DFT results

- Sr2IrN2 (I4/mmm), neutral Ir vacancy, 25-atom cell, from the pure elements: vdW-DF2 (remark: doubtful: it includes the strain energy of another functional's geometry) formation energy 1.87 eV